Computed values

Compound	Case	Theory	Remark	Energy to remove a neutral Cl atom to infinity without relaxation [eV]
Si(111), with one H on each top Si atom, then modified (H replaced by Cl: 2.6 per nm²)	recoil ejection of Cl from the surface, kick along the outward normal to the Cl atom, which has 1 Cl-Si bond to the surface and is outermost, 1.15 nm² cell at 0 K	r2SCAN	this method missed its lab check on differences between elements' cohesive energies	4.14